crystal  case  method  remark  result
indium phosphide (InP)  Pt interstitial defect, N_defect = 1E+20 cm-3, zero defect charge  PBEsol (partly with r2SCAN force constants) + T-matrix and Boltzmann transport  the same calculation in r2SCAN missed its lab check; from a small supercell, whose images affect the defect strongly; rough, as an atom is too loosely held to be harmonic  mean inverse phonon lifetime at 0.5 THz from defect-induced force-constant changes alone 0.32 ns⁻¹; mean inverse phonon lifetime at 1 THz from defect-induced force-constant changes alone 54 ns⁻¹; mean inverse phonon lifetime at 1.5 THz from defect-induced force-constant changes alone 110 ns⁻¹; mean inverse phonon lifetime at 2 THz from defect-induced force-constant changes alone 79 ns⁻¹; mean inverse phonon lifetime at 3 THz from defect-induced force-constant changes alone 73 ns⁻¹
gallium phosphide (GaP)  Cl incorporated on the P sublattice, neutral charge state, relaxed off-site Cl, defect density 1e20 cm^-3  HSE06 (partly with r2SCAN force constants) + T-matrix and Boltzmann transport  the same calculation in r2SCAN missed its lab check; rough, as an atom is too loosely held to be harmonic  mean inverse phonon lifetime at 0.5 THz from defect-induced force-constant changes alone 0.23 ns⁻¹; mean inverse phonon lifetime at 1 THz from defect-induced force-constant changes alone 7.4 ns⁻¹; mean inverse phonon lifetime at 1.5 THz from defect-induced force-constant changes alone 200 ns⁻¹; mean inverse phonon lifetime at 2 THz from defect-induced force-constant changes alone 140 ns⁻¹; mean inverse phonon lifetime at 3 THz from defect-induced force-constant changes alone 76 ns⁻¹
β-gallium oxide  Zn interstitial defect, defects of charge +2 at 1 × 10²⁰ cm⁻³, no scattering by free electrons or holes  HSE06 (partly with r2SCAN force constants) + T-matrix and Boltzmann transport  the same calculation in r2SCAN missed its lab check on dopants that give free carriers; the defect's scattering is probably a little low; the longest shear waves are probably too slow  mean inverse phonon lifetime at 1 THz from defect-induced force-constant changes alone 1.3 ns⁻¹
zinc selenide (ZnSe)  C incorporated on the Se sublattice, defects of charge -2 at 1 × 10²⁰ cm⁻³, no scattering by free electrons or holes  HSE06 (partly with r2SCAN force constants) + T-matrix and Boltzmann transport  the same calculation in r2SCAN missed its lab check on dopants that give free carriers; the defect's scattering is probably a little low  mean inverse phonon lifetime at 0.5 THz from defect-induced force-constant changes alone 0.033 ns⁻¹; mean inverse phonon lifetime at 1 THz from defect-induced force-constant changes alone 0.64 ns⁻¹; mean inverse phonon lifetime at 1.5 THz from defect-induced force-constant changes alone 8.1 ns⁻¹; mean inverse phonon lifetime at 2 THz from defect-induced force-constant changes alone 56 ns⁻¹; mean inverse phonon lifetime at 3 THz from defect-induced force-constant changes alone 110 ns⁻¹